Calculated properties

1. pristine Cu(111), surface Cu atom (bonded to 9 Cu, and to C of the adsorbate; 0.2 Å above the adsorbate-free surface's top heavy atom; one of 2 alike) beside intact adsorbed hexafluorobutadiene, 1.14 nm⁻² coverage: PBEsol ΔSCF on r2SCAN+rVV10 geometries (remark: its lab check passed, but had no case like this) binding energy Eb of the copper 2p3/2 level with respect to the Fermi energy after calibration to one experimental line 932.85 eV, Cu 2p3/2 BE shift from the substrate signal 0.04 eV